Simulation summary

## Rb₂NbO₃F, slab model of the (100) surface, about 10 Å thick, with Na for the outermost Rb
DFT-PBEsol results
average nearest-neighbour interatomic distance: 2.144 Å
geometric thickness (center to center of the outermost atoms): 8.517 Å
dNN between a substituted site and the rest of the film: 2.274 Å

## YVO₄ in I4₁/amd, No. 141, Cr replacing vanadium (Cr_V), 1 in 8
r²SCAN+rVV10 results
calculated largest eigenvalue gap in the neighborhood of the Fermi level: 2.262 eV
calculated gap between the highest occupied and lowest unoccupied levels: 0.332 eV
expt.: undoped YVO4 (I41/amd): band gap = 3.7 eV (phosphor host, Eu activated)